DFT results

At the r2SCAN level, the (010) surface plane of O11 Sr3 Ti4 in Cmmm (on: cation) shows an energy change upon NH3 adsorption on a metal or metalloid ion of -1.05 eV.